HfO2 [Pca2_1], Mg–vacancy complex (Mg_Hf–v_O), charge +1, spin 1/2, on the O site with 3 Hf at a mean 2.10 Å, about C1 symmetry, nucleus: Hf with 7 O at 2.09 to 2.21 Å, 2.14 Å from the atom with the most spin; DD-PBE0 on HSE06 geometries (remark: this charge is never the stable one; the electron may be partly the host's own); Voronoi spin population of the atom -0.011 electrons
3C-SiC [F-43m], P on Si's site next to a vacancy of C, 3C polytype, charge +2, spin 1/2, about C3v symmetry, nucleus: Si with 3 C at 1.84 to 1.86 Å, 3.27 Å from the atom with the most spin, mean of 3 alike; HSE06 hybrid DFT; Voronoi spin population of the atom 0.081 electrons; site-projected net spin of s character (PAW sphere) 0.004 electrons; p-orbital spin population in the atom's PAW sphere 0.022 electrons; d-orbital spin population in the atom's PAW sphere 0.004 electrons